## Fe2 Pt3 Rh4 (space group C2/m)
HSE06 results
remark: not the ground state
theoretical Eg: 0.0 eV

## In1 Ni1 Pd1 Y1, (110)-oriented film, ≈9 Å thick, In → Sn substitution at the outermost In sites
HISS+SOC results
theoretical Eg: 0.0 eV

## Mg2 Ni1 Y1 (space group Cmcm)
TM results
remark: doubtful: it includes the strain energy of another functional's geometry
formation energy per atom: -0.2 eV per atom

## Ag2 In1, (101)-oriented film, approximately 8 Å thick, {610} in cubic notation, with tin replacing the outermost indium
r2SCAN results
remark: doubtful
DOS near EF (about ±0.2 eV): 0.337 states/eV per atom

## Cd7 Mg1 S4 Se4 (space group P1), point defect In_Cd (site 2 of 7), on 1 of 14 sublattice sites
r2SCAN results
energy of substitution: 1.0 eV

## Ni2 Sc1 Si1 (space group P63/mmc), neutral point defect Si_i, 32-atom cell, μi = μi(pure element)
BEEF-vdW results
remark: doubtful: it includes the strain energy of another functional's geometry
formation energy E_f: -0.1 eV

## Cr2TaNbC4 (space group R-3m)
r2SCAN+rVV10 results
DOS near EF (about ±0.2 eV): 0.368 states/eV per atom
spin polarization near EF: 32.78 %
maximum local spin moment: 2.251 μ_B

## Ge1 Hf4 Ni1 (space group I422), neutral point defect Ge_Ni, supercell size: 24 atoms
SCAN+rVV10 results
DOS near EF (about ±0.4 eV): 0.910 states/eV per atom

## C1 Hf2 N3 Nb2 (space group P4/mmm), neutral point defect V_Nb, supercell size: 32 atoms
v2-sregTM results
DOS near EF (about ±0.4 eV): 0.338 states/eV per atom

## Ag1 Si2 Sr1 Zn1 (space group I-4m2), point defect In_Zn, on 1 of 5 sublattice sites
HSE06 results
DOS near EF (about ±0.4 eV): 0.182 states/eV per atom

## Sc3PdO (space group Cmcm), (110) surface, 12.7 Å film
optPBE-vdW results
WF: 3.4 eV

## Pb5Se3Te2 (space group Immm), neutral Pb-on-Se antisite (site 1 of 2), 30-atom cell, from the pure elements
optB86b-vdW results
remark: doubtful: it includes the strain energy of another functional's geometry
formation energy E_f: 2.6 eV

## Ba2HfZrSn4O14 (space group C2)
WC results
theoretical Eg: 2.4 eV

## Mg3 S2 Se1(010) (space group Cc), 12.2 Å thick layer
r2SCAN results
electron affinity: 2.9 eV

## LiPd2 (space group Fd-3m), neutral Pd-on-Li antisite, 24-atom cell, Li-rich
PET-OMAD-S (machine-learned potential) results
formation energy E_f: 1.5 eV

## B1 Co2 Ge1 Y1 (space group I4mm)
vdW-DF3-opt1 results
DOS near EF (about ±0.2 eV): 0.494 states/eV per atom

## Ca1 P2 Pt4 (space group P42/mnm), neutral point defect Ca_Pt, supercell size: 28 atoms
r2SCAN results
mean outward displacement of first-shell atoms from the defect site: 0.108 Å
largest displacement magnitude among host-lattice atoms: 0.430 Å

## Al1 Cl6 Fr2 Na1 (space group Fm-3m), point defect Pb_Na, on 1 of 4 sublattice sites
HSE06 results
energy of substitution: 4.2 eV

## InNiF6 (space group R-3), (10-10) surface, 7.3 Å film
r2SCAN results
IP: 9.1 eV

## Nb5 Sn1(100) (space group Cmmm), 6.9 Å thick layer
r2SCAN+SOC results
remark: doubtful: it includes the strain energy of another functional's geometry
E_surf: 2.1 J m-2

## La2 P1 Sb2 Sc2(100) (space group I4/mmm), 7.2 Å thick layer
r2SCAN+SOC results
DOS near EF (about ±0.2 eV): 1.179 states/eV per atom

## AlGaS2F2 (space group Pm)
HSE06+D3 results
theoretical density: 2.839 g cm⁻³
mean nearest-neighbour distance: 1.897 Å
mean Ga NN distance: 1.762 Å
mean Al NN distance: 1.651 Å

## Li1 O4 Rb1 W1(100) (space group I-4), 8.6 Å thick layer
r2SCAN results
theoretical Eg: 5.0 eV

## Ag2 Al5 Ni1 (space group R3m), point defect Au_Ag (next to 6 Ag and 6 Al), on 1 of 8 sublattice sites
OFR2 results
DOS near EF (about ±0.4 eV): 0.427 states/eV per atom